DFT results

When one B atom captured by the Ti monovacancy in tetragonal TiAl (space group P4/mmm) is calculated with r2SCAN+rVV10 on rescaled r2SCAN geometries (remark: not checked against measurements; run without spin, though r2SCAN would give the crystal moments; it has a very soft mode at the vacancy, so its vibrations are rough), the common logarithm of the vacancy content per matrix atom that puts half of the B in B–vacancy complexes at 100 °C is -6.7, the common logarithm of the vacancy content per matrix atom that puts half of the B in B–vacancy complexes at 400 °C is -4.5 and the common logarithm of the vacancy content per matrix atom that puts half of the B in B–vacancy complexes at 800 °C is -3.5.